compound, space group, system, functional, result
PtRu2GaAl2, "Cmmm, orthorhombic", -, r2SCAN+rVV10+SOC, density of states at the Fermi level 0.203 states/eV per atom
SrLaGe4, "P6/mmm, hexagonal", "(11-20) face, film thickness 6.6 Å", revPBE, work function 3.26 eV